First-principles data

According to r²SCAN, CaC2 (calcium acetylide) (space group Immm, No. 71) has a number of electrons in occupied 2p states per C atom of 3.3 and a carbon 2p band centre (filled states only, valence band top at zero) of -1.69 eV.

At the r2SCAN+rVV10 level, KYGe2Cl8 (space group P-1, No. 2) shows a number of electrons in occupied 3p states per K atom of 6.0, a potassium 3p band centre (filled states only, valence band top at zero) of -11.79 eV, a number of electrons in occupied 4d states per Y atom of 1.6, a number of electrons in occupied 4s states per Ge atom of 1.9, a germanium 4s band centre (filled states only, valence band top at zero) of -5.16 eV and a number of electrons in occupied 4p states per Ge atom of 1.5.

At the r2SCAN+U level, CoRuF5 (space group C2/c, No. 15) shows a number of electrons in occupied 3d states per Co atom of 7.1, a cobalt 3d band centre (filled states only, valence band top at zero) of -4.00 eV, a number of electrons in occupied 4d states per Ru atom of 6.0, a ruthenium 4d band centre (filled states only, valence band top at zero) of -2.42 eV, a number of electrons in occupied 2p states per F atom of 5.6 and a fluorine 2p band centre (filled states only, valence band top at zero) of -5.77 eV.

At the r2SCAN+rVV10 level, RbZrS2F (space group P2_1/m, No. 11) shows a number of electrons in occupied 4p states per Rb atom of 6.0, a rubidium 4p band centre (filled states only, valence band top at zero) of -9.57 eV, a number of electrons in occupied 4d states per Zr atom of 2.3, a zirconium 4d band centre (filled states only, valence band top at zero) of -3.14 eV, a number of electrons in occupied 3p states per S atom of 4.8 and a sulfur 3p band centre (filled states only, valence band top at zero) of -1.57 eV.

According to r²SCAN, Ba3Au2Al3 (space group Cmcm, No. 63) has a number of electrons in occupied 5p states per Ba atom of 6.0, a band center ε_5p − EF of occupied Ba states of -14.06 eV, a number of electrons in occupied 5d states per Au atom of 9.7, a band center ε_5d − EF of occupied Au states of -5.08 eV, a number of electrons in occupied 3p states per Al atom of 2.7 and a band center ε_3p − EF of occupied Al states of -2.01 eV.

According to r²SCAN, K4CaU3O12 (space group Im-3m, No. 229) has a number of electrons in occupied 2p states per O atom of 4.7 and an oxygen 2p band centre (filled states only, valence band top at zero) of -1.87 eV.

At the r²SCAN level, MnRuGe (space group P-62m) shows a number of electrons in occupied 4p states per Ge atom of 3.0 and a band center ε_4p − EF of occupied Ge states of -4.15 eV.

According to r²SCAN, Hf3ZrCN3 (space group Pm-3m, No. 221) has a number of electrons in occupied 2p states per N atom of 4.1 and a band center ε_2p − EF of occupied N states of -5.54 eV.

According to r²SCAN, RhPdZnIn (space group F-43m) has a number of electrons in occupied 5s states per In atom of 1.2, a band center ε_5s − EF of occupied In states of -6.85 eV, a number of electrons in occupied 5p states per In atom of 2.4 and a band center ε_5p − EF of occupied In states of -4.02 eV.

According to r²SCAN, Ac2Zn6Si3 (space group P-62m, No. 189) has a number of electrons in occupied 6d states per Ac atom of 2.8, a band center ε_6d − EF of occupied Ac states of -3.41 eV, a number of electrons in occupied 5f states per Ac atom of 0.6, a band center ε_5f − EF of occupied Ac states of -3.57 eV, a number of electrons in occupied 3d states per Zn atom of 10 and a band center ε_3d − EF of occupied Zn states of -8.06 eV.

According to r²SCAN, Ca2Pt3AlGe4 (space group P-4m2) has a number of electrons in occupied 4p states per Ge atom of 3.1 and a band center ε_4p − EF of occupied Ge states of -3.72 eV.

According to r²SCAN, HoMnGe (space group Pnma, No. 62) has a number of electrons in occupied 4p states per Ge atom of 3.4 and a band center ε_4p − EF of occupied Ge states of -2.77 eV.

According to r²SCAN, Y2Ru3Ge5 (space group Ibam, No. 72) has a number of electrons in occupied 4p states per Ge atom of 2.7 and a band center ε_4p − EF of occupied Ge states of -3.75 eV.

According to r²SCAN, Cs2RbCa2F7 (space group I4/mmm, No. 139) has a number of electrons in occupied 5p states per Cs atom of 5.9, a cesium 5p band centre (filled states only, valence band top at zero) of -4.82 eV, a number of electrons in occupied 4p states per Rb atom of 6.0, a rubidium 4p band centre (filled states only, valence band top at zero) of -7.26 eV, a number of electrons in occupied 2p states per F atom of 5.8 and a fluorine 2p band centre (filled states only, valence band top at zero) of -0.77 eV.

According to r²SCAN, FePtSb4 (space group P2/m) has a number of electrons in occupied 5p states per Sb atom of 3.3 and a band center ε_5p − EF of occupied Sb states of -3.26 eV.

According to r²SCAN, Ba2Ni4Ga3Si (space group P-4m2, No. 115) has a number of electrons in occupied 5p states per Ba atom of 5.9, a band center ε_5p − EF of occupied Ba states of -13.32 eV, a number of electrons in occupied 3d states per Ni atom of 8.9, a band center ε_3d − EF of occupied Ni states of -1.76 eV, a number of electrons in occupied 4s states per Ga atom of 1.5 and a band center ε_4s − EF of occupied Ga states of -6.33 eV.

At the r²SCAN level, Zr6TaZn5 (space group Immm, No. 71) shows a number of electrons in occupied 4d states per Zr atom of 3.4, a band center ε_4d − EF of occupied Zr states of -1.50 eV, a number of electrons in occupied 5d states per Ta atom of 4.3, a band center ε_5d − EF of occupied Ta states of -1.08 eV, a number of electrons in occupied 3d states per Zn atom of 9.9 and a band center ε_3d − EF of occupied Zn states of -7.07 eV.

At the r2SCAN+rVV10 level, BaSr2Ir (space group Cmcm) shows a number of electrons in occupied 5p states per Ba atom of 6.0, a band center ε_5p − EF of occupied Ba states of -13.88 eV, a number of electrons in occupied 5d states per Ir atom of 8.9 and a band center ε_5d − EF of occupied Ir states of -1.77 eV.

According to r2SCAN+U, LiAgUCl6 (space group P-31c, No. 163) has a number of electrons in occupied 4d states per Ag atom of 9.9, a silver 4d band centre (filled states only, valence band top at zero) of -1.81 eV, a number of electrons in occupied 6d states per U atom of 2.1, a number of electrons in occupied 5f states per U atom of 2.8, a uranium 5f band centre (filled states only, valence band top at zero) of -0.90 eV and a number of electrons in occupied 3p states per Cl atom of 5.4.

At the r²SCAN level, RbAg3Ca4F12 (space group Im-3, No. 204) shows a number of electrons in occupied 4p states per Rb atom of 6.0, a rubidium 4p band centre (filled states only, valence band top at zero) of -9.15 eV, a number of electrons in occupied 4d states per Ag atom of 9.9, a silver 4d band centre (filled states only, valence band top at zero) of -1.11 eV, a number of electrons in occupied 2p states per F atom of 5.8 and a fluorine 2p band centre (filled states only, valence band top at zero) of -3.49 eV.

According to r²SCAN, Ni3Ge (space group P6_3/mmc, No. 194) has a number of electrons in occupied 3d states per Ni atom of 8.9, a band center ε_3d − EF of occupied Ni states of -1.99 eV, a number of electrons in occupied 4s states per Ge atom of 1.5, a band center ε_4s − EF of occupied Ge states of -10.04 eV, a number of electrons in occupied 4p states per Ge atom of 3.1 and a band center ε_4p − EF of occupied Ge states of -4.92 eV.

At the r²SCAN level, Zr4AlGeC2 (space group P-6m2, No. 187) shows a number of electrons in occupied 4p states per Ge atom of 2.8, a band center ε_4p − EF of occupied Ge states of -2.65 eV, a number of electrons in occupied 2p states per C atom of 3.3 and a band center ε_2p − EF of occupied C states of -3.22 eV.

According to r²SCAN, FeRh6Pt5 (space group Immm) has a number of electrons in occupied 3d states per Fe atom of 6.4, a band center ε_3d − EF of occupied Fe states of -3.74 eV, a number of electrons in occupied 4d states per Rh atom of 8.2, a band center ε_4d − EF of occupied Rh states of -2.79 eV, a number of electrons in occupied 5d states per Pt atom of 8.9 and a band center ε_5d − EF of occupied Pt states of -3.84 eV.

According to r²SCAN, KHg (space group P-1) has a number of electrons in occupied 3p states per K atom of 6.0, a band center ε_3p − EF of occupied K states of -15.75 eV, a number of electrons in occupied 5d states per Hg atom of 10 and a band center ε_5d − EF of occupied Hg states of -7.58 eV.